When AuCuO (P21/m) is calculated with PBEsol, the volume is 14.7 Å³/atom.
We ran PET-OMat-S (machine-learned potential) on AgZn2GaSe4 (#6) and found that its isotropic shear modulus μ (Hill approximation) is 19.64 GPa, its Hill-averaged Young's modulus is 52.10 GPa, its VRH Poisson's ratio is 0.327, its longitudinal sound velocity vl (polycrystalline) is 3.832 km s⁻¹, its transverse sound velocity vt of the polycrystalline aggregate is 1.944 km s⁻¹ and its θD^el is 222.0 K.